First-principles data

With DFT-r2SCAN, we obtain for Au2InSb (R-3m) a N(E_F) with SOC of 0.46 per eV per atom.

With DFT-r2SCAN, we obtain for tetragonal Sn3InZr12 (P4/mmm) an atomic volume of 22.3 A^3/atom.

With r2SCAN+rVV10, we obtain for orthorhombic TiZnCs2Se4 (Fddd) a mean atoms-in-molecules (AIM) charge on Cs of 0.81 e, a mean atoms-in-molecules (AIM) charge on Zn of 0.73 e, a mean atoms-in-molecules (AIM) charge on Ti of 1.65 e and a mean atoms-in-molecules (AIM) charge on Se of -1.00 e.

With DFT-r2SCAN, we obtain for hexagonal In3AuPt2Sc3 (P-62m) a shear modulus of 50.3 GPa, an E of 132 GPa, a negative ratio of transverse to axial strain of 0.31, a density of 10 g/cm³, a hydrostatic bulk modulus of 112 GPa and a universal anisotropy of 0.50.

With r2SCAN+U, we obtain for orthorhombic Mn3Zn2O8 (Pmn21) an average Bader volume per Zn atom of 9.6 Å3, an average Bader volume per Mn atom of 6.7 Å3 and an average Bader volume per O atom of 11.6 Å3.

With DFT-r2SCAN, we obtain for hexagonal Al2Se3O9 (P63/m) a ∂E_g/∂p of -7.4 meV/GPa, a calculated bandgap volume deformation potential α_V of 0.30 eV, a calculated volume deformation potential of the minimum direct band gap of -0.20 eV and a hydrostatic bulk modulus of 40.1 GPa.

With DFT-r2SCAN, we obtain for orthorhombic Co4B3 (Pnma) a ΔE_f of -0.17 eV/atom.

Calculations on tetragonal Ra(OH)Br·2H2O (P4/nmm) with r2SCAN+rVV10 yield a mean atoms-in-molecules (AIM) charge on Ra of 1.65 e, a mean atoms-in-molecules (AIM) charge on O of -1.32 e, a mean atoms-in-molecules (AIM) charge on H of 0.62 e and a mean atoms-in-molecules (AIM) charge on Br of -0.80 e.